Computed values

Q: What does DFT-HSE06 give for Cd6S2SeTe3 [P3m1]?
A: The calculated widest gap near the Fermi level is 0.944 eV and the calculated gap between filled and empty levels is 0.944 eV.

Task: estimate the HISS result for a free-standing 2D crystal of monoclinic ScBi2SbTe6 [Pm, #6] (N = 2 layers).
Answer: calculated band gap 1.02 eV

Task: estimate the optB88-vdW result for the (11-20) surface of YZrHCl [R3m] (7.0 Å film) (remark: doubtful: it includes the strain energy of another functional's geometry).
Answer: surface energy 0.80 J/m²

Q: What does DFT-PBEsol give for the (001) surface of NaMoF6 [Fm-3m] (8.4 Å film) (remark: doubtful)?
A: The work function is 5.42 eV.

Q: What does DFT-HSE06 give for a substitutional Se impurity at the Te site (site 2 of 2) in monoclinic Cu2CdSnSTe3 [Cm, #8] (1-in-12 replacement) (remark: doubtful)?
A: The calculated widest gap near the Fermi level is 0.770 eV.

Q: What does DFT-r2SCAN give for Ge substituting for P (site 1 of 2) in NaYP2O7 [P21] (1 in 8)?
A: The net spin moment of the cell is 1 μB and the largest spin moment on one atom is 0.416 μB.

Task: estimate the DFT-HSE06 result for a neutral vacancy on the Pt sublattice (site 4 of 4) in triclinic Ca3LaPt8 [P1, #1] (simulation box of 36 atoms).
Answer: density of states within about 0.4 eV of the Fermi level 0.491 states/eV per atom

Task: estimate the DFT-r2SCAN result for a substitutional Sb impurity at the S site (site 1 of 2) in triclinic GaPO2S2 [P1, #1] (1-in-12 replacement).
Answer: net spin moment of the cell 1 μB and largest spin moment on one atom 0.330 μB

Task: estimate the PET-MAD-S 1.6 (machine-learned potential) result for monoclinic FrAsH [C2/m, #12] (remark: doubtful: it relaxed to a cell whose proportions differ from the given one's by over 8%).
Answer: lowest optical phonon at the zone centre (negative if imaginary) 27.63 cm⁻¹

Q: What does DFT-r2SCAN give for cubic CrNi3S4 [P-43m, #215]?
A: The magnetic moment is 0.22 μB per atom.

Q: What does DFT-PBEsol give for tetragonal Ta2NbSe12I [P-421c, #114]?
A: The electron effective mass is 0.85 electron masses.

Q: What does DFT-PBEsol give for a (010) thin film of CuInS2 (copper indium sulfide) (about 8 Å thick, orientation given in the ordered crystal's axes, with tellurium in place of the outermost sulfur)?
A: The electron affinity is 4.21 eV.

Q: What does rVV10 give for tetragonal TaSn2 [I4/mcm, #140] (remark: doubtful: it includes the strain energy of another functional's geometry)?
A: The formation energy is 0.09 eV per atom.

Q: What does r2SCAN+D3(BJ)+SOC give for the (11-20) surface plane of rhombohedral BaTiF6 (barium hexafluorotitanate) [R-3m, #166] (slab thickness = 3.7 Å) (remark: doubtful: it includes the strain energy of another functional's geometry)?
A: The surface energy is 0.39 J/m².

Q: What does DFT-PBEsol give for the (001) surface of BaTeSe2 [C2/c] (14.4 Å film)?
A: The ionization energy is 4.84 eV.

Task: estimate the DFT-PBEsol result for the (10-10) surface of Sc2AsTe [R-3m] (11.3 Å film).
Answer: work function 3.60 eV